DFT results

Calculations on a carbon interstitial defect (C_i) in zinc blende Ge0.5Si0.5 [F-43m] (ordered cell, defect charge +1, 1 unpaired spin) with r2SCAN + T-matrix (remark: not checked against measurements; leaves out scattering by the defect's spin or reorientation; the real, disordered material conducts heat much less well) yield a f_res,min from the phonon scattering phase shifts, sharp or broad resonance of 2.1 THz.
With HSE06 (partly with r2SCAN force constants) + T-matrix, we obtain for C on O's site in bixbyite In2O3 [Ia-3] (charge +4, C relaxed off the site, like an interstitial beside a vacancy) (remark: not checked against measurements; the defect's scattering is probably a little low; a charged defect's resonance can depend on the cell's size; the change in the bonds probably reaches beyond the atoms calculated; rough, as an atom is too loosely held to be harmonic) a f_res,min from the phonon scattering phase shifts, sharp or broad resonance of 2.3 THz.
With PBEsol (partly with r2SCAN force constants) + T-matrix, we obtain for potassium incorporated on the gallium sublattice (KGa) in zinc blende gallium arsenide [F-43m] (q = -2, with off-site relaxation of the potassium atom) (remark: not checked against measurements; the defect's scattering is probably a little low; a charged defect's resonance can depend on the cell's size; from a small supercell, whose images affect the defect strongly; rough, as an atom is too loosely held to be harmonic) a f_res,min from the phonon scattering phase shifts, sharp or broad resonance of 1.0 THz.
Calculations on a vacancy on O's site in rutile SnO2 [P42/mnm] (charge +2) with PBEsol (partly with r2SCAN force constants) + T-matrix (remark: not checked against measurements; the defect's scattering is probably a little low; a charged defect's resonance can depend on the cell's size; a lower structure may have been missed; this charge state may not be the stable one) yield a f_res,min from the phonon scattering phase shifts, sharp or broad resonance of 3.2 THz.
Calculations on Si on In's site in ZnInGaO4 [R3m] (ordered model, charge +1) with r2SCAN + T-matrix (remark: not checked against measurements; the defect's scattering is probably a little low; a charged defect's resonance can depend on the cell's size; the real, disordered material conducts heat much less well) yield a f_res,min from the phonon scattering phase shifts, sharp or broad resonance of 2.6 THz.
Calculations on ruthenium incorporated on the boron sublattice (RuB) in cubic boron arsenide [F-43m] (net charge +1 e) with HSE06 (partly with r2SCAN force constants) + T-matrix (remark: not checked against measurements; from a small supercell, whose images affect the defect strongly) yield a f_res,min from the phonon scattering phase shifts, sharp or broad resonance of 3.0 THz.
Calculations on Ir on Si's site in 4H-SiC [P63mc] (4H polytype, hexagonal (h) Si site, charge +1) with r2SCAN + T-matrix (remark: not checked against measurements; the defect's scattering is probably a little low; a charged defect's resonance can depend on the cell's size) yield a f_res,min from the phonon scattering phase shifts, sharp or broad resonance of 3.4 THz.
Calculations on aluminum incorporated on the indium sublattice (AlIn) in cubic indium arsenide [F-43m] (neutral charge state) with r2SCAN + T-matrix (remark: not checked against measurements; the host's gap nearly or wholly closes in this functional) yield a f_res,min from the phonon scattering phase shifts, sharp or broad resonance of 2.5 THz.